compound, space group, theory, result
orthorhombic ScZnAl2, "Cmcm, orthorhombic", DFT (r2SCAN), mean Bader charge (Sc) 1.35 e; mean Bader charge (Zn) -0.83 e; mean Bader charge (Al) -0.26 e
C14H16ClNO2, P21, r2SCAN+rVV10, mean Bader charge (C) 0.22 e; mean Bader charge (H) 0.05 e; mean Bader charge (O) -1.17 e; mean Bader charge (N) -1.25 e; mean Bader charge (Cl) -0.24 e
trigonal TlAgSbBr6, "P-31c, trigonal", r2SCAN+rVV10, mean Bader charge (Tl) 0.82 e; mean Bader charge (Ag) 0.58 e; mean Bader charge (Sb) 1.46 e; mean Bader charge (Br) -0.48 e
Pd(NO3)2·2H2O, P21/c, r2SCAN+rVV10, mean Bader charge (Pd) 1.04 e; mean Bader charge (N) 0.90 e; mean Bader charge (H) 0.65 e; mean Bader charge (O) -0.68 e
orthorhombic Y7GaS5, "Cmcm, orthorhombic", DFT (r2SCAN), mean Bader charge (Y) 1.58 e; mean Bader charge (Ga) -2.30 e; mean Bader charge (S) -1.72 e
triclinic Li2TlMnCl8, "P-1, triclinic", r2SCAN+U, mean Bader charge (Li) 0.92 e; mean Bader charge (Tl) 1.41 e; mean Bader charge (Mn) 1.62 e; mean Bader charge (Cl) -0.61 e
monoclinic Mn3Sb(PO4)4, "Pm, monoclinic", r2SCAN+U, mean Bader charge (Mn) 1.73 e; mean Bader charge (Sb) 3.12 e; mean Bader charge (P) 3.86 e; mean Bader charge (O) -1.48 e
trigonal Hf2Pd4In3, "P-3m1, trigonal", DFT (r2SCAN), mean Bader charge (Hf) 1.68 e; mean Bader charge (Pd) -0.98 e; mean Bader charge (In) 0.18 e
monoclinic HgSn2Br6, "C2/m, monoclinic", r2SCAN+rVV10, mean Bader charge (Hg) 0.77 e; mean Bader charge (Sn) 1.17 e; mean Bader charge (Br) -0.52 e
tetragonal HfCuAs2, "P4/nmm, tetragonal", DFT (r2SCAN), mean Bader charge (Hf) 1.73 e; mean Bader charge (Cu) 0.12 e; mean Bader charge (As) -0.93 e
orthorhombic MgZr5Ni6, "Immm, orthorhombic", DFT (r2SCAN), mean Bader charge (Mg) 1.50 e; mean Bader charge (Zr) 1.42 e; mean Bader charge (Ni) -1.43 e
orthorhombic BiSc5Te4, "Immm, orthorhombic", r2SCAN+rVV10, mean Bader charge (Bi) -1.62 e; mean Bader charge (Sc) 1.52 e; mean Bader charge (Te) -1.49 e
orthorhombic Sr3Cu, "Cmcm, orthorhombic", r2SCAN+rVV10, mean Bader charge (Sr) 0.76 e; mean Bader charge (Cu) -2.29 e
tetragonal MnCoZn2, "I4/mmm, tetragonal", DFT (r2SCAN), mean Bader charge (Mn) 0.42 e; mean Bader charge (Co) -0.30 e; mean Bader charge (Zn) -0.06 e
Ti3GaC, P2/m, DFT (r2SCAN), mean Bader charge (Ti) 1.19 e; mean Bader charge (Ga) -1.32 e; mean Bader charge (C) -2.23 e
K14In4O13, P21/c, DFT (r2SCAN), mean Bader charge (K) 0.81 e; mean Bader charge (In) 1.69 e; mean Bader charge (O) -1.39 e